Calculations on BaSr₄ in R-3m with rev-vdW-DF2 yield a volume per atom of 56.1 Å^3/atom. Calculations on a (10-10)-oriented surface of wurtzite aluminium phosphide in P6₃mc (slab thickness = 10.0 Å) with DFT-r2SCAN yield a VBM depth below vacuum of 5.92 eV. With DFT-PBE, we obtain for a (10-10)-oriented surface of zirconium mononitride in P6₃/mmc (slab thickness = 11.1 Å) a N(E) within ~0.2 eV of EF of 0.404 states/eV per atom. Calculations on a (110) slab of iron rhodium (thickness ~11 Å, Zr replacing the outermost Fe atoms) with DFT-PBE yield an electron work function of 3.91 eV. Calculations on BaPbSr2Sn4O12 in P4/mmm with DFT-PBEsol yield a volume per atom of 13.6 Å^3/atom. With DFT-PBE, we obtain for a (11-20)-oriented surface of Cd₂SeTe in P3m1 (slab thickness = 4.5 Å) an E_surf of 0.16 J/m^2. Calculations on O at the N position (O_N) (site 3 of 4) in Hf₂NbCN₂ in Pmm2 (25% O doping) with revPBE (remark: doubtful: the average over energy may be far from the value at the Fermi level itself, and can even change the other way) yield a N(E) within ~0.4 eV of EF of 0.315 states/eV per atom. Calculations on LiSc₂Ga₂ in P4/mbm with PET-MAD-S 1.6 (machine-learned potential) yield a lowest Γ-point phonon frequency excluding acoustic modes (imaginary reported as negative) of 77.80 1/cm. Calculations on a (11-20)-oriented surface of Ga₃AlP₃As in R3m (slab thickness = 5.8 Å) with DFT-PBEsol yield a conduction band minimum below the vacuum level of 5.09 eV. With DFT (LDA), we obtain for N at the C position (N_C) (site 2 of 6) in TiTa₇Al₂C₆ in P3m1 (16.7% N doping) a N(E) within ~0.4 eV of EF of 0.354 states/eV per atom. With rev-vdW-DF2, we obtain for a neutral C vacancy (V_C) (site 1 of 2) in graphite (carbon) in P6₃/mmc (36-atom supercell) an average outward displacement of the defect's nearest neighbors of 0.043 Å and a greatest distance moved by any host atom of 0.043 Å. With PET-OMat-S (machine-learned potential), we obtain for a freestanding sheet of alpha-germanium monoselenide in Pnma (1-layer) (remark: doubtful: it includes the strain energy of another functional's geometry) a formation enthalpy of -0.20 eV per atom. With DFT-PBEsol, we obtain for B at the C position (B_C) (site 1 of 4) in Hf₂ZrC₃ in P2/m (8.33% B doping) a N(E) within ~0.4 eV of EF of 0.178 states/eV per atom. With DFT-PBE, we obtain for a (010)-oriented surface of HfGeN₂O in Cc (slab thickness = 9.3 Å) a calculated band gap of 1.59 eV. With DFT-PBEsol, we obtain for Ru substituting for Ir in Mn2IrCoGe2 in P-6m2 (1 in 6) a substitutional energy of 0.12 eV. With HSE06@PBE, we obtain for a (100)-oriented surface of rutile hafnia in P4₂/mnm (slab thickness = 7.3 Å) a calculated band gap of 5.61 eV. When bulk HfO2 (phase not stated) is measured, the band gap is 5.8 eV. Calculations on a (010)-oriented surface of cotunnite-type calcium hydride in Pnma (slab thickness = 3.5 Å) with HSE06@PBE yield a calculated direct band gap of 5.035 eV. Calculations on a freestanding sheet of PbSnO₂ in P4/nmm (2 layers thick) with DFT (LDA) yield a conduction band minimum below the vacuum level of 3.91 eV. Calculations on a (11-20)-oriented surface of CdMnTe₂ in P3m1 (slab thickness = 6.8 Å) with DFT-PBEsol (remark: not the ground state) yield a conduction band minimum below the vacuum level of 4.49 eV. With vdW-DF, we obtain for a (11-20)-oriented surface of NiCo₂SiGe in P-6m2 (slab thickness = 3.8 Å) a N(E) within ~0.2 eV of EF of 1.008 states/eV per atom. Calculations on the neutral Ag vacancy (V_Ag) (next to 9 Ag and 3 Au) in AuAg₃ in P-6m2 (36-atom supercell, Ag-rich conditions) with DFT-PBEsol yield a formation energy E_f of 0.94 eV. Calculations on the neutral Re vacancy (V_Re) in WReO₆ in P4/mmm (relative to the pure elements, supercell of 32 atoms) with DFT-PBE yield a formation energy E_f of 12.59 eV. With DFT-PBEsol, we obtain for the neutral Se vacancy (V_Se) (site 3 of 4) in TaW₃Se₈ in Pmm2 (relative to the pure elements, supercell of 24 atoms) (remark: doubtful: it includes the strain energy of another functional's geometry) a formation energy E_f of 2.62 eV. Calculations on a freestanding sheet of SnSSe in P6₃mc (1-layer) with rev-vdW-DF2 (remark: doubtful) yield a VBM depth below vacuum of 6.56 eV. Calculations on a freestanding sheet of SnGeS₂Se₂ in Pm (2 layers thick) with rev-vdW-DF2 (remark: doubtful) yield a conduction band minimum below the vacuum level of 6.18 eV. Calculations on a freestanding sheet of CuSnO₂ in P4mm (3 layers thick) with PBEsol+D3 (remark: doubtful) yield an electron work function of 5.10 eV. Calculations on a freestanding sheet of Pt₃TeS₂Se₃ with DFT-PBEsol (remark: doubtful: the cell and its end members may not have kept one structure) yield an alloy formation energy referenced to the corresponding PtSSe and PtTeSe sheets of -6.187 meV/atom. Calculations on a freestanding sheet of ScSbSeSTe with DFT-HSE06 (remark: doubtful) yield a conduction band minimum below the vacuum level of 4.54 eV. With DFT-PBEsol, we obtain for a (11-20)-oriented surface of CdZn₄S₅ in R3m (slab thickness = 3.8 Å) a VBM depth below vacuum of 6.14 eV. With PET-OMat-S (machine-learned potential), we obtain for a (010)-oriented surface of K₂PtS₂ in Immm (slab thickness = 13.7 Å) an E_surf of 0.41 J/m^2. Calculations on Pb₃SSeTe in P3m1 with DFT-PBE yield a calculated maximum gap around the Fermi energy of 0.575 eV and a calculated E_LUMO − E_HOMO of 0.575 eV. Calculations on MgCu3 in R-3m with EAM (force field) yield a polycrystalline shear modulus in the Voigt-Reuss-Hill approximation of 23.05 GPa, a Young's modulus (Voigt–Reuss–Hill average) of 63.75 GPa, a stiffness matrix element C11 of 127.6 GPa, a stiffness matrix element C12 of 71.67 GPa, a stiffness matrix element C13 of 65.42 GPa and a stiffness matrix element C33 of 159.8 GPa.